Computed values

crystal & space group & case & theory & lowest optical-branch frequency at the BZ center (negative for an imaginary mode) [cm-1] \\
\hline
W5Ta & Cmmm & - & DFT-PBEsol & 150.0 \\
GaCuNiLa & R3m & [1-100] axis strained uniaxially by -1.5% & DFT-PBEsol & 85.45 \\
ordered Mg0.75Zn0.25Se & P-43m & - & MACE-MPA-0 (machine-learned potential) & 71.78 \\
TaAu2Al & P63/mmc & - & PET-OMat-S (machine-learned potential) & -46.94 \\
Cu2CaSe2 & P-3m1 & - & DFT-r2SCAN & 50.23 \\
AuAgY2Te & P-6m2 & 3 GPa & DFT-PBEsol & 43.11 \\
BeCdSn2SbAs3 & Cm & -2.4% biaxial strain in the (001) plane & DFT-PBEsol & 47.48 \\
HgZn3Se3Te & P3m1 & - & PET-OMat-S (machine-learned potential) & 22.85 \\